reduced-density amorphous InGaZnO₄ (ρ = 5.24 g cm⁻³), O atom (neighbours Ga at 1.83 Å (which has 4 O), Ga at 1.89 Å (5 O), Ga at 1.95 Å (5 O)), defect-free, melt-quenched sample 1, broadened by 1 eV, energy scale aligned to the experimental peak of ZnO
functional: r2SCAN with a full core hole
remark: not checked against measurements; a learned potential made the glass
O K-edge absorption cross section at the 1st of 4 peaks: 1.25 Mb
cross section at the 2nd of 4 maxima in the O K-edge NEXAFS: 0.83 Mb
O K-edge NEXAFS cross section at the 3rd of 4 maxima: 0.80 Mb
O K-edge XAS peak cross-section (peak 4 of 4): 0.77 Mb

amorphous In-Zn mixed oxide with a molar In-to-Zn ratio of 1:1, O atom (neighbours Zn at 1.93 Å (which has 5 O), In at 2.12 Å (6 O), In at 2.15 Å (6 O), In at 2.27 Å (6 O)), defect-free, melt-quenched sample 3, broadened by 1 eV, energy scale aligned to the experimental peak of ZnO
functional: r2SCAN with half a core hole
remark: not checked against measurements; a learned potential made the glass
O K-edge absorption cross section at the 1st of 3 peaks: 1.01 Mb
cross section at the 2nd of 3 maxima in the O K-edge NEXAFS: 1.02 Mb
O K-edge NEXAFS cross section at the 3rd of 3 maxima: 0.93 Mb

amorphous In-Ga-Zn oxide (In:Ga:Zn = 1:3:2), O atom (neighbours Ga at 1.87 Å (which has 4 O), Zn at 2.00 Å (5 O), In at 2.12 Å (5 O)), defect-free, quenched sample 1, 1 eV broadening, energy scale calibrated to ZnO's measured peak
functional: r2SCAN with half a core hole
remark: not checked against measurements; a learned potential made the glass
O K-edge absorption cross section at the 1st of 3 peaks: 1.13 Mb
cross section at the 2nd of 3 maxima in the O K-edge NEXAFS: 0.69 Mb
O K-edge NEXAFS cross section at the 3rd of 3 maxima: 0.85 Mb

amorphous In-Zn mixed oxide with a molar In-to-Zn ratio of 1:3, O atom (neighbours Zn at 1.90 Å (which has 4 O), Zn at 2.04 Å (5 O), In at 2.09 Å (5 O), Zn at 2.22 Å (5 O)), defect-free, melt-quenched sample 2, broadened by 1 eV, energy scale aligned to the experimental peak of ZnO
functional: LAK with a full core hole on r2SCAN geometries
remark: not checked against measurements; a learned potential made the glass
O K-edge absorption cross section at the 1st of 2 peaks: 1.06 Mb
cross section at the 2nd of 2 maxima in the O K-edge NEXAFS: 0.72 Mb

In₂O₃ with an amorphous structure, O atom (neighbours In at 2.12 Å (which has 4 O), In at 2.14 Å (5 O), In at 2.17 Å (6 O)), defect-free, melt-quenched sample 3, broadened by 1 eV, energy scale aligned to the experimental peak of ZnO
functional: r2SCAN with half a core hole
remark: not checked against measurements; a learned potential made the glass
O K-edge absorption cross section at the 1st of 4 peaks: 0.92 Mb
cross section at the 2nd of 4 maxima in the O K-edge NEXAFS: 0.96 Mb
O K-edge NEXAFS cross section at the 3rd of 4 maxima: 0.89 Mb
O K-edge XAS peak cross-section (peak 4 of 4): 0.38 Mb

a-In–Ga–Zn–O with cation ratio In:Ga:Zn = 1:3:6, O atom (neighbours Zn at 1.90 Å (which has 5 O), Zn at 1.91 Å (4 O), Zn at 1.97 Å (4 O), Zn at 2.02 Å (4 O)), quenched structure 4 without defects, reorganized into a lower-energy form, spectrum broadened by 1 eV, energy scale aligned using the measured ZnO peak
functional: r2SCAN with half a core hole
remark: not checked against measurements; a learned potential made the glass
O K-edge absorption cross section at the 1st of 3 peaks: 0.87 Mb
cross section at the 2nd of 3 maxima in the O K-edge NEXAFS: 1.34 Mb
O K-edge NEXAFS cross section at the 3rd of 3 maxima: 0.57 Mb

amorphous In-Ga-Zn oxide (In:Ga:Zn = 1:1:4), O atom (neighbours Zn at 1.93 Å (which has 4 O), Zn at 1.96 Å (4 O), Zn at 1.97 Å (4 O), Zn at 2.03 Å (4 O)), defect-free, quenched sample 4, rearranged to a lower form, 1 eV broadening, energy scale calibrated to ZnO's measured peak
functional: r2SCAN with half a core hole
remark: not checked against measurements; a learned potential made the glass
absorption cross-section at the only O K-edge peak: 1.49 Mb

amorphous In-Ga mixed oxide with a molar In-to-Ga ratio of 1:1, O atom (neighbours Ga at 1.88 Å (which has 5 O), Ga at 1.89 Å (4 O), In at 2.17 Å (5 O)), defect-free, melt-quenched sample 1, broadened by 1 eV, energy scale aligned to the experimental peak of ZnO
functional: r2SCAN with half a core hole
remark: not checked against measurements; a learned potential made the glass
O K-edge absorption cross section at the 1st of 5 peaks: 1.08 Mb
cross section at the 2nd of 5 maxima in the O K-edge NEXAFS: 0.98 Mb
O K-edge NEXAFS cross section at the 3rd of 5 maxima: 0.91 Mb
O K-edge XAS peak cross-section (peak 4 of 5): 0.57 Mb
O K-edge XAS peak cross-section (peak 5 of 5): 0.53 Mb

a-In–Ga–Zn–O with cation ratio In:Ga:Zn = 1:2:1, O atom (of a hydroxyl; neighbours In at 2.21 Å (which has 6 O), In at 2.25 Å (5 O); H at 0.977 Å; 0.98 Å from the defect) at interstitial H (charge +1; as a hydroxyl; nearest metals Ga at 2.4 Å, In at 2.6 Å, In at 2.7 Å, In at 2.9 Å and In at 3.0 Å), 1 eV broadening, energies calibrated against the measured ZnO peak
functional: LAK with a full core hole on r2SCAN geometries
remark: not checked against measurements; a learned potential made the glass
O K-edge absorption cross section at the 1st of 2 peaks: 1.08 Mb
cross section at the 2nd of 2 maxima in the O K-edge NEXAFS: 1.00 Mb

a-In–Ga–Zn–O with cation ratio In:Ga:Zn = 2:1:2, O atom (of a hydroxyl; neighbours Zn at 1.93 Å (which has 4 O), Zn at 2.07 Å (4 O), In at 2.43 Å (5 O); H at 0.979 Å; 0.98 Å from the defect) at interstitial H (charge +1; as a hydroxyl; nearest metals Zn at 2.4 Å, Zn at 2.5 Å, In at 2.8 Å, Ga at 3.0 Å and In at 3.1 Å), 1 eV broadening, energies calibrated against the measured ZnO peak
functional: LAK with a full core hole on r2SCAN geometries
remark: not checked against measurements; a learned potential made the glass
O K-edge absorption cross section at the 1st of 2 peaks: 1.47 Mb
cross section at the 2nd of 2 maxima in the O K-edge NEXAFS: 0.39 Mb

a-In–Ga–Zn–O with cation ratio In:Ga:Zn = 5:1:3, O atom (neighbours In at 2.07 Å (which has 6 O), Zn at 2.15 Å (5 O), In at 2.23 Å (6 O), In at 2.34 Å (6 O)), defect-free, melt-quenched sample 2, broadened by 1 eV, energy scale aligned to the experimental peak of ZnO
functional: r2SCAN with half a core hole
remark: not checked against measurements; a learned potential made the glass
O K-edge absorption cross section at the 1st of 3 peaks: 0.95 Mb
cross section at the 2nd of 3 maxima in the O K-edge NEXAFS: 0.82 Mb
O K-edge NEXAFS cross section at the 3rd of 3 maxima: 0.86 Mb

a-In–Ga–Zn–O with cation ratio In:Ga:Zn = 4:2:3, O atom (neighbours Ga at 1.84 Å (which has 4 O), In at 2.10 Å (5 O), In at 2.13 Å (5 O)), defect-free, melt-quenched sample 2, broadened by 1 eV, energy scale aligned to the experimental peak of ZnO
functional: r2SCAN with half a core hole
remark: not checked against measurements; a learned potential made the glass
O K-edge absorption cross section at the 1st of 2 peaks: 0.70 Mb
cross section at the 2nd of 2 maxima in the O K-edge NEXAFS: 1.20 Mb

a-In–Ga–Zn–O with cation ratio In:Ga:Zn = 3:1:2, O atom (neighbours Ga at 2.02 Å (which has 6 O), In at 2.17 Å (6 O), In at 2.19 Å (6 O), In at 2.22 Å (6 O)), defect-free, melt-quenched sample 3, broadened by 1 eV, energy scale aligned to the experimental peak of ZnO
functional: r2SCAN with half a core hole
remark: not checked against measurements; a learned potential made the glass
O K-edge absorption cross section at the 1st of 2 peaks: 0.76 Mb
cross section at the 2nd of 2 maxima in the O K-edge NEXAFS: 1.35 Mb

a-In–Ga–Zn–O with cation ratio In:Ga:Zn = 2:2:1, O atom (neighbours Zn at 1.91 Å (which has 4 O), Zn at 1.98 Å (3 O), In at 2.11 Å (6 O)), defect-free, melt-quenched sample 3, broadened by 1 eV, energy scale aligned to the experimental peak of ZnO
functional: r2SCAN with a full core hole
remark: not checked against measurements; a learned potential made the glass
O K-edge absorption cross section at the 1st of 3 peaks: 0.88 Mb
cross section at the 2nd of 3 maxima in the O K-edge NEXAFS: 0.74 Mb
O K-edge NEXAFS cross section at the 3rd of 3 maxima: 0.35 Mb

a-In–Ga–Zn–O with cation ratio In:Ga:Zn = 4:1:1, O atom (neighbours In at 2.03 Å (which has 4 O), In at 2.14 Å (4 O), In at 2.17 Å (6 O); 2.0 Å from the defect) at an O vacancy (charge +2; the missing O was bonded to 4 In; nearest metals In at 2.2 Å, In at 2.2 Å, In at 2.7 Å, In at 3.4 Å and In at 3.7 Å), 1 eV broadening, energies calibrated against the measured ZnO peak
functional: r2SCAN with half a core hole
remark: not checked against measurements; a learned potential made the glass; includes a lasting rearrangement of the glass
O K-edge absorption cross section at the 1st of 2 peaks: 1.28 Mb
cross section at the 2nd of 2 maxima in the O K-edge NEXAFS: 0.74 Mb

a-In–Ga–Zn–O with cation ratio In:Ga:Zn = 2:1:1, mean spectrum of 32 random O atoms, without defects, with a broadening of 1 eV, energy calibration based on the measured peak position of ZnO
functional: LAK with a full core hole on r2SCAN geometries
remark: not checked against measurements; a learned potential made the glass
O K-edge absorption cross section at the 1st of 2 peaks: 0.85 Mb
cross section at the 2nd of 2 maxima in the O K-edge NEXAFS: 0.70 Mb

a-In–Ga–Zn–O with cation ratio In:Ga:Zn = 1:1:2, O atom (neighbours Ga at 1.83 Å (which has 4 O), Zn at 1.89 Å (4 O), Zn at 1.95 Å (4 O)), defect-free, melt-quenched sample 1, broadened by 1 eV, energy scale aligned to the experimental peak of ZnO
functional: r2SCAN with a full core hole
remark: not checked against measurements; a learned potential made the glass
O K-edge absorption cross section at the 1st of 4 peaks: 1.02 Mb
cross section at the 2nd of 4 maxima in the O K-edge NEXAFS: 1.07 Mb
O K-edge NEXAFS cross section at the 3rd of 4 maxima: 0.47 Mb
O K-edge XAS peak cross-section (peak 4 of 4): 0.38 Mb

amorphous In-Ga mixed oxide with a molar In-to-Ga ratio of 3:1, O atom (of a hydroxyl; neighbours In at 2.22 Å (which has 6 O), In at 2.26 Å (6 O), In at 2.60 Å (7 O); H at 0.975 Å; 0.97 Å from the defect) at interstitial H (charge +1; as a hydroxyl; nearest metals In at 2.6 Å, In at 2.7 Å, In at 2.8 Å, Ga at 2.9 Å and In at 3.5 Å), 1 eV broadening, energies calibrated against the measured ZnO peak
functional: LAK with a full core hole on r2SCAN geometries
remark: not checked against measurements; a learned potential made the glass
O K-edge absorption cross section at the 1st of 2 peaks: 1.31 Mb
cross section at the 2nd of 2 maxima in the O K-edge NEXAFS: 0.98 Mb

a-In–Ga–Zn–O with cation ratio In:Ga:Zn = 3:1:1, O atom (neighbours Ga at 2.01 Å (which has 5 O), In at 2.20 Å (5 O), In at 2.20 Å (5 O), In at 2.27 Å (5 O)), defect-free, melt-quenched sample 3, broadened by 1 eV, energy scale aligned to the experimental peak of ZnO
functional: r2SCAN with a full core hole
remark: not checked against measurements; a learned potential made the glass
O K-edge absorption cross section at the 1st of 3 peaks: 1.01 Mb
cross section at the 2nd of 3 maxima in the O K-edge NEXAFS: 0.71 Mb
O K-edge NEXAFS cross section at the 3rd of 3 maxima: 0.43 Mb

a-In–Ga–Zn–O with cation ratio In:Ga:Zn = 5:1:6, O atom (neighbours Ga at 1.87 Å (which has 4 O), Zn at 2.06 Å (4 O), In at 2.16 Å (6 O), In at 2.26 Å (5 O)), defect-free, melt-quenched sample 2, broadened by 1 eV, energy scale aligned to the experimental peak of ZnO
functional: r2SCAN with half a core hole
remark: not checked against measurements; a learned potential made the glass
O K-edge absorption cross section at the 1st of 3 peaks: 0.90 Mb
cross section at the 2nd of 3 maxima in the O K-edge NEXAFS: 0.89 Mb
O K-edge NEXAFS cross section at the 3rd of 3 maxima: 1.07 Mb

a-In–Ga–Zn–O with cation ratio In:Ga:Zn = 10:1:1, O atom (neighbours In at 2.17 Å (which has 6 O), In at 2.23 Å (5 O), In at 2.23 Å (5 O), In at 2.27 Å (6 O)), defect-free, melt-quenched sample 4, broadened by 1 eV, energy scale aligned to the experimental peak of ZnO
functional: LAK with a full core hole on r2SCAN geometries
remark: not checked against measurements; a learned potential made the glass
O K-edge absorption cross section at the 1st of 2 peaks: 0.79 Mb
cross section at the 2nd of 2 maxima in the O K-edge NEXAFS: 0.77 Mb

Ga₂O₃ with an amorphous structure, O atom (of a hydroxyl; neighbours Ga at 1.88 Å (which has 4 O), Ga at 1.99 Å (5 O); H at 0.983 Å; 0.98 Å from the defect) at interstitial H (charge +1; as a hydroxyl; nearest metals Ga at 2.4 Å, Ga at 2.5 Å, Ga at 2.7 Å, Ga at 3.1 Å and Ga at 3.3 Å), 1 eV broadening, energies calibrated against the measured ZnO peak
functional: LAK with a full core hole on r2SCAN geometries
remark: not checked against measurements; a learned potential made the glass; includes a lasting rearrangement of the glass
O K-edge absorption cross section at the 1st of 3 peaks: 1.60 Mb
cross section at the 2nd of 3 maxima in the O K-edge NEXAFS: 0.98 Mb
O K-edge NEXAFS cross section at the 3rd of 3 maxima: 0.80 Mb